Computed values

Ni2Ir [P-6m2, no. 187] was studied in r2SCAN (remark: doubtful), where its frequency of the lowest Γ-point optical mode (negative values denote imaginary frequencies) equals -196.1 cm⁻¹.
WPdPt [Cmcm] (+2.4% biaxial strain in the (100) plane) was studied in r2SCAN, where its frequency of the lowest Γ-point optical mode (negative values denote imaginary frequencies) equals 73.92 cm⁻¹.
cubic diamond (C) (under +1.12% shear between [001] and [110]) was studied in HSE06, where its frequency of the lowest Γ-point optical mode (negative values denote imaginary frequencies) equals 1358 cm⁻¹.
Within HSE06, InPbSb [P63mc] is found to have a frequency of the lowest Γ-point optical mode (negative values denote imaginary frequencies) of 29.12 cm⁻¹.
KNaYScSe4 [P2/m] was studied in r2SCAN, where its frequency of the lowest Γ-point optical mode (negative values denote imaginary frequencies) equals 78.17 cm⁻¹, its relative permittivity εr (electronic contribution, averaged over directions) equals 5.546 and its static refractive index n(0) averaged over directions equals 2.355.
ordered Sn0.25Ge0.75S [Pm, no. 6] (lattice parameters set to SnGe3Se4 values) was studied in rVV10, where its frequency of the lowest Γ-point optical mode (negative values denote imaginary frequencies) equals 26.38 cm⁻¹.
PdInSn [F-43m, no. 216] was studied in HSE03, where its frequency of the lowest Γ-point optical mode (negative values denote imaginary frequencies) equals 124.3 cm⁻¹.
ordered BaSe0.25S0.5Te0.25 [Pmmm, no. 47] (under uniaxial strain of +1.5% in the [001] direction) was studied in r2SCAN+D3(BJ)-ATM, where its frequency of the lowest Γ-point optical mode (negative values denote imaginary frequencies) equals 40.26 cm⁻¹, its relative permittivity εr (electronic contribution, averaged over directions) equals 4.758 and its static refractive index n(0) averaged over directions equals 2.181.
Within PET-OMat-S (machine-learned potential), Nb6NiGa [Pm-3] is found to have a frequency of the lowest Γ-point optical mode (negative values denote imaginary frequencies) of 87.29 cm⁻¹.
Within r2SCAN, Al2In2PAsSb2 [Fmm2] (-1% uniaxial strain along [100]) is found to have a frequency of the lowest Γ-point optical mode (negative values denote imaginary frequencies) of 63.48 cm⁻¹.
Within r2SCAN, BaSr2Tl3S3Cl3 [Cm, no. 8] (+2% equibiaxial strain in (001), other strain components zero) is found to have a frequency of the lowest Γ-point optical mode (negative values denote imaginary frequencies) of 39.00 cm⁻¹, a relative permittivity εr (electronic contribution, averaged over directions) of 4.035 and a static refractive index n(0) averaged over directions of 2.009.
BeZnS2 [Pmc21] was studied in HSE06, where its frequency of the lowest Γ-point optical mode (negative values denote imaginary frequencies) equals 83.19 cm⁻¹.